Fe10Si (C2/m); r2SCAN meta-GGA; elastic constant (C44): 79.6 GPa; elastic constant (C55): 58.2 GPa; elastic constant (C66): 80.7 GPa; elastic constant (C15): -19.7 GPa; elastic constant (C25): 37.3 GPa; elastic constant (C35): -6.0 GPa